YB6 [Pm-3m] | GGA-PBEsol | a-axis length 4.077 Å [measured: a = 4.103 Å (CaB6 type, polycrystal, prepared from elements)]
AlPdLi2 [F-43m], Hg atom occupying an Al lattice site, 1 of 8 replaced | GGA-PBE | a-axis length 6.140 Å | average distance from the impurity site to the 8 nearest atoms 2.743 Å | ΔV_atom/V_atom 1.899 %
Sc2InN3 [C2/m], Pb substituting for In, 16.7% Pb | GGA-PBEsol | a-axis length 10.63 Å | unit-cell edge length b 3.232 Å | unit-cell edge length c 9.108 Å | average distance from the impurity site to the 6 nearest atoms 2.392 Å | ΔV_atom/V_atom 1.430 %
SiGe [R-3m], Ga atom occupying a Si lattice site, 1 of 14 replaced | DFT-LDA | a-axis length 3.897 Å | unit-cell edge length c 19.20 Å | average distance from the impurity site to the 4 nearest atoms 2.403 Å | ΔV_atom/V_atom 0.516 %
FeMg2ClBr5 [P3m1] | rVV10 | a-axis length 3.797 Å | unit-cell edge length c 18.38 Å
CaF2-type CoSi2 | GGA-PBEsol | a-axis length 5.313 Å | theoretical density 5.098 g/cm3 | mean NN distance 2.301 Å | shortest interatomic distance 2.301 Å [measured: a = 5.36 Å (fluorite, 298 K), density = 4.9 g/cm³ (cubic, 298 K)]
Bi3TeSe2 [P-3m1], P atom occupying a Se lattice site (site 2 of 2), with 25% phosphorus | PBE+D3(BJ) | a-axis length 4.181 Å | unit-cell edge length c 23.31 Å | average distance from the impurity site to the 3 nearest atoms 2.760 Å | ΔV_atom/V_atom -3.333 %
SnSb2Te4, atomically thin sheet | GGA-PBEsol | a-axis length 4.290 Å | thickness between the outermost atoms 10.99 Å